Simulation summary

| crystal | space group | functional | remark | ΔH_mix relative to Ni₂CuAl₃ (Cmmm) and Ni₂AgAl₃ (Cmmm) [meV atom⁻¹] |
|---|---|---|---|---|
| Ni4CuAgAl6 | C2/m | optB86b-vdW | doubtful: it includes the strain energy of another functional's geometry | 7.859 |